DFT results

beta-silicon nitride, germanium replacing silicon adjacent to a missing silicon atom, charge -2, on the N site with 3 Si at 1.73 Å, atom: N with 2 Si at 1.62 to 1.63 Å, 1.9 Å from the defect by r2SCAN => ground-state Bader charge of N -2.24 e, Bader charge difference Δq of N (defective minus pristine crystal) 0.09 e